DFT results

Calculations on oxygen-site fluorine (F_O) in tetragonal dibarium magnesium disilicate (Ba2MgSi2O7) (P-421m, #113) (site 4e at 0.36 0.86 0.75) with r2SCAN with HSE06 band edges yield a transition level above valence band (+1/-1) of 4.75 eV and a transition level below conduction band (+1/-1) of 1.52 eV.

With r2SCAN with HSE06 band edges, we obtain for Li on Sr's site in Sr7GeN6 (Pbcn) (site 8d at 0.04 0.24 0.52) (remark: further charges may be stable) an emission width at 300 K (electron capture at charge 0) of 0.38 eV.

With HSE06, we obtain for Ga on In's site next to a vacancy of In in bixbyite In2O3 (Ia-3) a metastable transition level above valence band (-1/-2) of 2.47 eV, a metastable transition level below conduction band (-1/-2) of 0.13 eV, a metastable transition level above valence band (-2/-3) of 1.98 eV and a metastable transition level below conduction band (-2/-3) of 0.62 eV.

With r2SCAN+rVV10 with HSE06 band edges, we obtain for Cl vacancy in ScOCl (Pmmn) (remark: further charges may be stable) an emission width at 300 K (hole capture at charge 0) of 0.62 eV.

Calculations on the (110) surface of Zr4C3O (Cmmm) (ending in half a plane of CO over 2 Zr) with r²SCAN yield a work function of 4.65 eV.

Calculations on migration of the tin interstitial in zinc-blende indium monophosphide (q=0) with RPA+ on r2SCAN's orbitals yield a migration barrier (in all three dimensions) of 0.77 eV.

Calculations on triclinic CrGa2S4 (P-1, #2) with HSE06 yield a calculated layer band gap of 1.03 eV.

Calculations on hafnium-site tungsten next to hafnium-site calcium (W_Hf–Ca_Hf) in m-hafnium(IV) oxide with HSE06 (remark: the host may rearrange around Ca_Hf–W_Hf(+3); shallow levels aren't counted) yield a highest stable charge of 3 e.

With r2SCAN with HSE06 band edges, we obtain for magnesium-site aluminum (Al_Mg) in monoclinic MgTi2O10P2 (P21/c, #14) (remark: further charges may be stable) a zero phonon line (hole capture at charge 0) of 3.86 eV, a relaxation energy (hole capture at charge 0) of 0.92 eV, a mean phonon energy (hole capture at charge 0) of 104 meV, a lower bound on the Huang Rhys factor (hole capture at charge 0) of 8.8, a classical barrier to nonradiative capture (hole capture at charge 0) of 2.36 eV and an emission peak if radiative (hole capture at charge 0) of 2.94 eV.

With r2SCAN+rVV10, we obtain for a neutral tellurium vacancy (V_Te) in alpha-diantimony tritelluride (site 6c at 0 0 0.21, Te-rich) a change of net moment of 0.0 μB.

With r²SCAN, we obtain for migration of the lithium interstitial in wurtzite aluminium nitride (q=+1) a migration barrier (along [0 0 1]) of 1.44 eV and a upper bound on the migration barrier (in all three dimensions) of 1.79 eV.

Calculations on the (211) surface of CaMg4Sn2 (P42/mnm) (ending in Mg over MgSn) with r²SCAN yield a surface energy of 0.67 J/m².

Calculations on a (001)-oriented surface of orthorhombic silicon diphosphide (Pnma, #62) (top layer P, then 2 P) with r2SCAN+rVV10 yield a cleavage energy of 21.3 meV/Å² and a tensile surface stress averaged over directions of -0.1 N/m.

With r2SCAN with HSE06 band edges, we obtain for a silicon vacancy (V_Si) in monoclinic Ca2Ba3Si2N6 (C2/c, #15) a zero phonon line (hole capture at charge +1) of 1.52 eV, a relaxation energy (hole capture at charge +1) of 0.49 eV, a mean phonon energy (hole capture at charge +1) of 58 meV, a lower bound on the Huang Rhys factor (hole capture at charge +1) of 8.4, a classical barrier to nonradiative capture (hole capture at charge +1) of 0.54 eV and an emission peak if radiative (hole capture at charge +1) of 1.03 eV.

With r2SCAN with HSE06 band edges, we obtain for an oxygen vacancy (V_O) in orthorhombic Ti2CaO5 (Pbam, #55) (site 4f at 0 0.5 0.29, in the growth that favours it most) (remark: further charges may be stable) a formation energy with Fermi level in mid gap of -2.01 eV.

With r²SCAN, we obtain for the (001) surface of CaRh2P2 (I4/mmm) (ending in half a plane of Ca over P) an outer atoms move out from slab middle (Ca) of -0.11 Å.